r2SCAN run on Ba2HoSbO6 in Fm-3m finished: highest polar longitudinal optical phonon frequency = 712 1/cm
r2SCAN run on O₄Rb₂U in I4/mmm finished: highest polar longitudinal optical phonon frequency = 766 1/cm